First-principles data

PBE predicts that Sc₂GeSiO₇ (No. 8) (remark: doubtful: it includes the strain energy of another functional's geometry) has a formation enthalpy of -2.80 eV/atom.